Computed values

| compound | system | theory | remark | barrier to jump into a neighbouring Ru vacancy [eV] |
|---|---|---|---|---|
| Be_Ru in a-Ru80P20 | arithmetic mean over sites | PBEsol on r²SCAN geometries | not checked against measurements; a learned potential made the glass; some hops end in hardly any well; sites were chosen for an easy hop of the host's atom | 0.42 |
| Sn_Ru in a-Ru70Ta30 | arithmetic mean over sites | RPBE on r²SCAN geometries | not checked against measurements; a learned potential made the glass; other atoms move most in some hops; sites were chosen for an easy hop of the host's atom | 0.16 |
| V substituting for Ru in amorphous Ru46W28N26 | arithmetic mean over sites | RPBE on r²SCAN geometries | not checked against measurements; a learned potential made the glass; other atoms move most in some hops; some hops don't start from their lowest state; only 2 sites gave a value; sites were chosen for an easy hop of the host's atom | 0.35 |
| Zn_Ru in a-Ru50Zr50 | arithmetic mean over sites | r²SCAN | not checked against measurements; a learned potential made the glass; sites were chosen for an easy hop of the host's atom | 1.04 |